DFT results

1. a 3-layer stack of GaS in AbbA CaaC AbbA stacking, sites lettered from the bottom, anions in capitals: DFT-LDA (remark: not checked against measurements; the LDA lacks long-range dispersion) binding energy per interface between layers 8.47 meV/Å²
2. bilayer of MoSSe (S-Mo-Se from the bottom) sliding from AbA BcB to AbA CaC stacking, stacking listed bottom to top, anions in uppercase: rev-vdW-DF2 (remark: not checked against measurements; sensitive to the choice of valence shells) interlayer binding energy (in AbA BcB stacking) 23.10 meV/Å², sliding barrier (out of AbA BcB stacking) 20.95 meV per unit cell, sliding barrier per area (out of AbA BcB stacking) 2.322 meV/Å², barrier height ΔE for sliding out of the AbA CaC registry 12.83 meV per unit cell, peak interlayer shear stress (out of AbA BcB stacking) 597 MPa
3. 5-layer stack of MoS2 in AbA BcB CbC BaB AcA stacking, stacking listed bottom to top, anions in uppercase: DFT-LDA (remark: not checked against measurements; the LDA lacks long-range dispersion) binding energy per interface between layers 12.66 meV/Å²
4. MoS2(bottom)/WS2(middle)/MoS2(top) trilayer in AbA CaC AcA registry, stacking written from the bottom layer up, anion sites capitalized, lattice mismatch fully accommodated by strain: DFT-LDA (remark: not checked against measurements; the LDA lacks long-range dispersion) binding energy per interface between layers 12.58 meV/Å²